DFT results

crystal	symmetry	case	functional	remark	result
ReVSe₄	-	2D sheet	HSE06	-	ionization potential (IP) 5.53 eV
TaNbWS6	Cm	-	r²SCAN+D3(BJ)-ATM	doubtful: it includes the strain energy of another functional's geometry	ΔEf -1.19 eV atom⁻¹
AlLaSrO₄	I4mm	N replacing O (N(O)) (site 2 of 3), 1 in 20	PW91	doubtful: it includes the strain energy of another functional's geometry	energy of substitution 5.69 eV
ordered Hf₀.₅Zr₀.₅O₂	Pc	neutral antisite Zr on the Hf sublattice (Zr(Hf)), 24-atom cell, from the pure elements	PBEsol	doubtful	formation energy E_f 0.35 eV
GaInS₃	R3c	neutral In monovacancy (V(In)), 30-atom cell	r2SCAN	doubtful	total spin moment per cell 3 Bohr magnetons
tsumoite (BiTe)	-	S replacing Te (S(Te)) (site 3 of 3), 1 in 18	PET-OMAD-S (machine-learned potential)	doubtful: it includes the strain energy of another functional's geometry	energy of substitution -0.07 eV
ordered PbCdSe₁.₅S₀.₅	I4/mmm	-	PBE	-	near-Fermi-level density of states (DOS, window half-width ≈ 0.4 eV) 0.155 states/eV per atom
SbAsTa2O8	Pnn2	-	MACE-MPA-0 (machine-learned potential)	-	ΔEf -2.36 eV atom⁻¹
CdSe2O5	C2/c	(001) surface, 7.8 Å film	PBEsol	-	average nearest-neighbor distance ⟨dNN⟩ 1.767 Å; film thickness t from the outermost nuclear positions 6.818 Å; shortest nearest-neighbor distance 1.670 Å
GaInScN₃	P3m1	(112̄0) facet, 7.9 Å film	PET-OMat-S (machine-learned potential)	-	surface formation energy 1.76 J/m^2
NiPdSi₂	Pmc2₁	(010) facet, 17.5 Å film	PBEsol	-	average nearest-neighbor distance ⟨dNN⟩ 2.326 Å; film thickness t from the outermost nuclear positions 16.36 Å; shortest nearest-neighbor distance 2.287 Å
In3AlNP3	Amm2	-	HSE06	doubtful: the step to a band edge, which was taken from another method's bands, may not hold here	calculated energy separation between the highest filled and lowest empty states 0.000 eV